Computed values

* ruthenium cluster (n = 6) on a monolayer MoTe₂ support, unreacted on the surface: r2SCAN+rVV10 (remark: this method missed its lab check; rests on an intact structure that is metastable against reacting with the surface; its magnetic state differs between methods; the flat form isn't level) energy of the heaped or upright form relative to the flat-lying form -1.32 eV
* a 2-atom Sb cluster on Rh(111), unreacted with the surface: r2SCAN+rVV10 (remark: this method missed its lab check; the slab's magnetism may be an artefact) energy of the heaped or upright form relative to the flat-lying form 3.76 eV
* 3-atom bismuth cluster supported on the bare (101̄0) surface of wurtzite ZnO, unreacted on the surface: r2SCAN+rVV10 (remark: this method missed its lab check) energy of the heaped or upright form relative to the flat-lying form 0.90 eV
* a 5-atom Rh cluster on bare IrO2(110), unreacted with the surface: RPBE (remark: the same calculation in r2SCAN+rVV10 missed its lab check; the thin slab distorts) energy of the heaped or upright form relative to the flat-lying form -0.98 eV